Computed values

| compound | space group | system | functional | remark | result | experimental value |
|---|---|---|---|---|---|---|
| ruthenium | I4/mmm | - | r2SCAN | - | calculated band-gap energy 0.0 eV | Ru (phase not stated): band gap = 0 eV (a metal, no gap) |
| Ni3Cu | Pmmm | - | PBE | - | average DOS within approximately ±0.2 eV of the Fermi level 1.440 states/eV per atom; average band velocity magnitude at E_F 1.959 10⁵ m/s; electron spin polarization in an energy window around E_F -74.25 %; largest local spin magnetic moment μ_spin 0.628 μ_B | - |
| Zr3VN | Cmcm | - | PET-OMat-S (machine-learned potential) | - | arithmetic mean of the Voigt and Reuss shear moduli 51.00 GPa; Hill-averaged Young's modulus 134.2 GPa; ν_VRH 0.315; polycrystalline longitudinal sound velocity 5.367 km/s; S-wave velocity of the polycrystalline material 2.788 km/s; Θ_D (elastic) 360.3 K | - |
| Si3H | P-3m1 | -1% biaxial strain in the (0001) plane | LDA | without LO-TO splitting | highest-frequency Γ mode without LO–TO splitting 2166 1/cm | - |